Simulation summary

[HISS] O vacancy near the o-HfO2(100)/a-SiO2 interface, depth into orthorhombic HfO2 from interface 1: 0.7 Å (remark: one site in one model; a metastable level in HSE06; the defect moves or rebonds away from this site; the same calculation in HSE06 missed its lab check): (+2/+1) charge transition level above the VBM of orthorhombic HfO2 = 6.31 eV
[r²SCAN] H interstitial near the o-HfO2(100)/a-Al2O3 interface, on the a-Al2O3 side, 3.5 Å from interface 1, bonds: 1 O at charge +1, 2 Al at charge -1 (remark: one site in one model; a metastable level in HSE06; the same calculation in HSE06 missed its lab check): (0/-1) charge transition level above the VBM of orthorhombic HfO2 = 1.77 eV